We ran HISS on missing O atom with S added, near the boundary of amorphous Al2O3 on amorphous InGaZnO4 (0.4 Å from interface 2 on the amorphous Al2O3 side) (remark: one site in one model; a nearby site is lower; a lower state of another sort isn't counted; includes a wider rearrangement of the stack; not checked against measurements) and found that its binding energy (positive if bound) relative to a free S atom (charge +1 before and after) is 2.76 eV.